First-principles data

Q: What does DFT-r2SCAN give for MnCu2Se4 (I-42d, no. 122)?
A: The largest atomic magnetic moment is 4.25 μB, the saturation magnetization is 0.00 T, the spin polarization ratio at the Fermi energy (absolute value) is 0.0 % and the energetic preference for ferromagnetism over the lowest-lying alternative ordering is -28 meV per magnetic atom.

Q: What does DFT-r2SCAN give for LaHf4Zn8 (P6/mmm)?
A: The decomposition energy ΔE_d (compound minus competing phases) is 29 meV/atom.